Computed values

Calculations on Rh10SnGe5 [Pm] with DFT-r2SCAN yield a mean distance from the Sn site to its 6 nearest neighbours of 2.703 Å. With HSE06+D3, we obtain for monoclinic PtSn3S2Se6 [P2/m, no. 10] a mean distance from the Sn site to its 6 nearest neighbours of 2.667 Å. With r²SCAN+rVV10, we obtain for SnTiSe3Te [Cm] a mean distance from the Sn site to its 6 nearest neighbours of 2.756 Å. Calculations on monoclinic ordered SnS0.8Se1.2 [C2/m, no. 12] with r²SCAN+D3(BJ) yield a mean distance from the Sn site to its 6 nearest neighbours of 2.655 Å. Calculations on monoclinic SnMg2O3 [P2/m, no. 10] with DFT-r2SCAN yield a mean distance from the Sn site to its 6 nearest neighbours of 2.451 Å. With rev-vdW-DF2, we obtain for In2SnSe3 [P21/m] a mean distance from the Sn site to its 6 nearest neighbours of 3.025 Å. With DFT-r2SCAN, we obtain for monoclinic SnO2 (tin dioxide) [C2/m, no. 12] a mean distance from the Sn site to its 6 nearest neighbours of 2.073 Å. Calculations on monoclinic TiSn3TeSe7 [Cm, no. 8] with r²SCAN+D3(BJ) yield a mean distance from the Sn site to its 6 nearest neighbours of 2.736 Å. With r²SCAN+rVV10, we obtain for monoclinic WSnSe4 [P2/m, no. 10] a mean distance from the Sn site to its 6 nearest neighbours of 2.757 Å. Calculations on monoclinic SnBi5S5 [C2/m, no. 12] with DFT-r2SCAN yield a mean distance from the Sn site to its 6 nearest neighbours of 2.987 Å. With DFT-r2SCAN, we obtain for monoclinic ordered Sn0.5Ge0.5O2 [P2_1/c, no. 14] a mean distance from the Sn site to its 6 nearest neighbours of 2.051 Å. Calculations on monoclinic Sn4SeS3Te4 [Cm, no. 8] with r²SCAN+D3(BJ) yield a mean distance from the Sn site to its 6 nearest neighbours of 2.781 Å.